## beryllium palladium sulfide BePdS$_{2}$ (P4$_{2}$/mmc)
DFT (r2SCAN) results
conduction-band effective mass: 0.28 m_e